According to PBEsol ΔSCF on r2SCAN+rVV10 geometries, a surface Ir atom (bonded to H and 9 Ir; 0.1 Å above the adsorbate-free surface's top heavy atom) beside intact adsorbed SiH(NMe2)3 on bare Ir(111) (coverage 0.98 per nm²) (remark: its lab check passed, but had no case like this; at best metastable, as a reacted form is lower) has a core-level Ir 4f7/2 binding energy (from the Fermi level, calibrated to one measured line) of 60.57 eV and a core-level Ir 4f7/2 binding-energy shift (relative to the substrate's own line) of -0.23 eV.